At the r2SCAN+U level, MoGd$_{3}$O$_{7}$ (P2$_{1}$2$_{1}$2$_{1}$, No. 19) shows a hole mass (along b) of 2.3 m_e, a hole mass (along c) of 12 m_e and a hole mass (along a) of 23 m_e.